compound	symmetry	case	functional	remark	result
an extra Re atom in amorphous W2N	-	relaxed from the largest voids, mean over sites	RPBE on r2SCAN geometries	not checked against measurements; a learned potential made the glass; the glass settled further at some sites	solution energy relative to bulk Re 1.00 eV
anatase-phase TiO2	-	pseudomorphic (101) layer, biaxial strain ε∥ = +2%, C2/m, indexed on the ideal anatase cell	DFT (LDA)	not checked against measurements	lattice parameter a 3.695 angstrom; unit-cell dimension b 3.817 angstrom; c-axis lattice constant 9.602 angstrom; volume per f.u. 33.85 Å3; maximum absolute deviation of the lattice angles α, β, γ from 90° 1.5 degrees
a single Mo adatom on W(110) with Si in a quarter of its top layer	-	-	DFT-PBEsol	not checked against measurements; the added element's arrangement is assumed	lowest hopping diffusion barrier 1.192 eV; adatom–surface atom exchange barrier, Eex 0.626 eV
imidazole adsorbed on bare TiN(100)	-	adsorbed as the whole molecule, 0.86 per square nanometre	r2SCAN+rVV10	this method missed its lab check	E_slab+ads − E_slab − E_ads,free -1.14 eV
free pair of neutral beryllium and manganese atoms	-	lowest-energy state found, with respect to the isolated atoms	scalar-relativistic PBE0	not checked against measurements	V(r = 1.4 Å) 3.947 eV; V(r = 1.5 Å) 2.834 eV; V(r = 1.6 Å) 2.064 eV; V(r = 1.8 Å) 1.023 eV; V(r = 2 Å) 0.323 eV; V(r = 2.2 Å) 0.111 eV
NiF/δ-Ni2Si(100) (Ni-terminated, axes b < a < c)	-	-	optB88-vdW//rev-vdW-DF2	the same calculation in rev-vdW-DF2 missed its lab check	formation energy with Ni(s), HF(g) and H2(g) as reference states -0.21 eV
Ta	Im-3m	in tension along [111], other stresses relaxed	DFT-r2SCAN	the structure may change to another form before the highest stress	transverse strain ε⊥ orthogonal to [1-10] and the load under an applied tensile strain of 9.4% -3.1 %; transverse strain ε⊥ orthogonal to [1-10] and the load under an applied tensile strain of 10% -3.4 %; transverse strain ε⊥ orthogonal to [1-10] and the load under an applied tensile strain of 12.5% -4.1 %; transverse strain ε⊥ orthogonal to [1-10] and the load under an applied tensile strain of 15% -4.7 %; transverse strain ε⊥ orthogonal to [1-10] and the load under an applied tensile strain of 17.5% -5.3 %; transverse strain ε⊥ orthogonal to [1-10] and the load under an applied tensile strain of 20% -5.7 %
α-cristobalite SiO2(101) surface with 4.9 single silanol groups per nm²	-	band of the bend of OH bonded to Si (the 2nd highest in wavenumber of 3 such; one mode per cell) at the reacting site after the step Mo(CO)6 → Mo(CO)5* + CO, computational cell 1.6 nm² in area	DFT-PBEsol	not checked against measurements; the product may have lower forms; rough, from few k-points	IR band intensity per simulation cell (sum over both field directions parallel to the surface) 120 km/mol
hydroxylated monoclinic HfO2(-111) surface (2.3 terminal OH/nm², 2.3 bridging OH/nm²)	-	surface Hf atom (bonded to 6 O, and to I of the adsorbate; 1.5 Å below the adsorbate-free surface's top heavy atom) beside the adsorbed product of the step O-HfI3* + H2O → O-HfI2(OH)* + HI (earlier: HfI4 binds at O-H and loses I as HI), adsorbed at an areal density of 0.76/nm²	PBEsol ΔSCF on r2SCAN+rVV10 geometries	its lab check passed, but had no case like this; the product may have lower forms; less sure for a transition metal in a compound	Hf 4f7/2 BE shift from the substrate signal 0.24 eV
one Al atom filling a monovacancy 1.8 Å beneath the Ir(100) surface	-	-	rev-vdW-DF2	this method missed its lab check on pure metals; the real surface reconstructs, unlike this one	energy to replace one iridium atom with aluminum using the elemental solids as reservoirs -1.48 eV; E_seg (vs. equivalent site 3.8 Å deep, negative when this site is preferred) -0.22 eV
low-density a-InGaZnO4 (ρ = 5.24 g/cm³)	-	In atom (bonded to 6 O; to 5 O without the defect; 3.13 Å from the defect) at interstitial H (charge -1; as a hydroxyl; nearest metals Ga at 2.5 Å, In at 2.6 Å, In at 2.8 Å, In at 2.8 Å and In at 3.1 Å)	DFT-r2SCAN	such values missed their lab check, which had only other elements; a learned potential made the glass; metals trap two of the electrons, and in HSE06 such forms are almost never as stable as charge +1	¹¹⁵In NQCC (C_Q) 217 MHz; quadrupole asymmetry parameter η 0.83
Cu	Fm-3m	Hf on Cu's site	DFT-PBEsol	this method missed its lab check	relaxation volume 10.4 Å3; slope of the defect formation energy versus biaxial strain in the (111) plane (tensile positive) -139 meV/%; strain derivative of the defect formation energy under uniaxial tension along [100] -19 meV/%
Er-doped m-Hf0.5Zr0.5O2 (P21/c), 6.25 cat% Er, with 1.56% compensating O vacancies	-	lattice-matched to the polar phase's (111) plane under 0% biaxial strain, own minimum-energy orientation, cation disorder from a single Hf15Zr15Er2O63 SQS	DFT-r2SCAN	not checked against measurements; the monoclinic phase is strongly distorted	short lattice constant of the pseudocubic cell 5.107 angstrom; intermediate pseudocubic lattice constant 5.204 angstrom; longest pseudocubic lattice constant 5.409 angstrom
free pair of neutral molybdenum and lead atoms	-	Φ = V/VC, with VC the bare-nucleus Coulomb repulsion, lowest electronic state found	scalar-relativistic r2SCAN	not checked against measurements; lacks spin-orbit coupling, which matters here	screening function at an interatomic distance of 1.1 Å 0.00425; screening function at an interatomic distance of 1.2 Å 0.00309; screening function at an interatomic distance of 1.3 Å 0.00226; screening function at an interatomic distance of 1.4 Å 0.00165; screening function at an interatomic distance of 1.5 Å 0.00119; screening function at an interatomic distance of 1.6 Å 0.000842
reaction Ni(dmap)2(g) + 2/3 Si3H8(g) → NiSi2(s) + CH3N(CH3)CH2C(CH3)O(g) + CH3CHCH2(g) + CH3NCH2(g) + 8/3 H2(g) + H2O(g)	-	dmap: 1-dimethylamino-2-propoxide	rev-vdW-DF2	this method missed its lab check, putting depositions too far uphill	electronic contribution to the reaction energy 0.00 eV; Gibbs free energy of reaction at 200 °C and 1 bar partial pressure of each gas -4.13 eV; Gibbs free energy of reaction at 300 °C and 1 bar partial pressure of each gas -4.90 eV; Gibbs free energy of reaction at 400 °C and 1 bar partial pressure of each gas -5.67 eV
dissociative (e,2e) ionization of gas-phase NbO(OH)3 to OH⁺ and neutral NbO(OH)2	-	-	CCSD(T)//ωB97X-D3(BJ)	not checked against measurements	thermodynamic threshold (T = 0 K) 18.05 eV
cyclo[CH(O)CHCHCHCHCH]_ad + O_ad → cyclo[CCHCH(O)CHCHCH]_ad + OH_ad on the (10-15) surface of Ru	-	-	RPBE//rev-vdW-DF2	-	activation energy relative to the separately adsorbed reactants 1.38 eV
PdLi	P-6m2, #187	-	r2SCAN + SOC + Boltzmann transport	the same calculation in r2SCAN missed its lab check	electron-phonon resistivity at 673 K along [100] 5.51 micro-ohm cm; phonon-limited electrical resistivity along c at 673 K 23.3 micro-ohm cm; phonon-limited electrical resistivity at 673 K, averaged over directions 7.39 micro-ohm cm
the gas-phase reaction Mg(MeCp)2 → Mg(MeCp) + MeCp	-	-	r2SCAN-D4//PBE0-D3(BJ)	not checked against measurements	BDE at 298 K 312.0 kJ/mol
aqueous-phase ligand substitution [YF2(H2O)6]⁺ + F⁻ → [YF3(H2O)4] + 2 H2O	-	-	ωB97M-V/SMD//B3LYP-D4 with 12 explicit outer waters plus a DLPNO-CCSD(T) correction found without them	the same calculation in ωB97M-V/SMD missed its lab check; the method's mean absolute error on like measurements is 2.3 log units	log10 of the association constant at 25 °C 3.3
wurtzite AlN with Mg on 16.7% of the cation sites and Si on 16.7% of the cation sites	-	(0001) film at +1% biaxial strain, one quasi-random Al32Mg8Si8N48 cell	DFT (LDA)	not checked against measurements	ε11^S (static, ⊥ c) 8.61; ε∥(0) for E ∥ c at fixed strain 9.99
rhodium aluminide	Pm-3m, #221	W replacing Al (W_Al)	RPBE	not checked against measurements	formation energy relative to the most stable W site in the extreme Rh-rich limit, where a native defect has zero formation energy 0.00 eV; formation energy relative to the most stable W site in the extreme Al-rich limit, where a native defect has zero formation energy 2.07 eV; formation energy relative to the most stable W site, at the midpoint of the chemical potential range 0.55 eV
amorphous MgAl2O4 with one added Li atom	-	net charge +1, mean of the cells	DFT-r2SCAN	not checked against measurements; a learned potential made the glass	barrier to diffuse 10 Å from its lowest-energy site 1.63 eV
MoF6 on clean Pt(111)	-	adsorbed as the whole molecule, 0.94 per square nanometre	r2SCAN+rVV10	-	d_min(F_ads-Pt_surf) 2.61 angstrom; largest-magnitude change in Mo-F bond length on adsorption (signed) 0.039 angstrom